With DFT (r2SCAN), we obtain for the (110) surface of CaCoO2 (space group Cmcm) a γ_surf of 0.76 J/m².
With r2SCAN+rVV10, we obtain for MgBe4Te5 (space group #156) a heat of formation of -0.52 eV atom⁻¹.
With DFT (r2SCAN), we obtain for Zr3VFe8 (space group #156) a shear modulus of 76 GPa and an elastic modulus of 193 GPa.
With the study of a defect (r2SCAN+rVV10, against HSE06's band edges), we obtain for interstitial P in Sn5Se4 (space group P21/c) a defect formation energy at mid-gap under the most favorable growth conditions of 1.07 eV and a formation energy of the interstitial with the Fermi level at midgap, referenced to the pure element of 0.95 eV.
Calculations on the (10-11) surface of Zn2Ni3SbO8 (space group R-3m) with DFT (r2SCAN) yield a γ_surf of 1.40 J/m².
With RPBE against the same mixture relaxed again, we obtain for Zr3GeN (space group #63) (compare: mixture) a RPBE energy relative to the mixture of competing phases of -44 meV atom⁻¹.
With hybrid DFT (HSE06), we obtain for pyrochlore Cd2Sb2O7 a heat of formation of -1.37 eV atom⁻¹.
With DFT (r2SCAN), we obtain for Y7Al24WO48 (space group #5) a crystallographic density D_x of 4.33 g/cm³, an energy relative to competing phases of 78 meV atom⁻¹ and a cohesive energy (E_coh) of 6.59 eV atom⁻¹.